DFT results

HSE06 predicts that Ag on the Hg site (Ag_Hg) in Hg₂AgBS₄ in Pmn2₁, No. 31 has a (1+/1-) transition level above the valence band of 0.41 eV and a (1+/1-) transition level below the conduction band of 1.23 eV.